DFT results

Cs₃AuS (P6₃/mmc) by SevenNet-l3i5 (machine-learned potential) (remark: doubtful: it relaxed to a cell whose proportions differ from the given one's by over 8%) → volume 54 Å³ per atom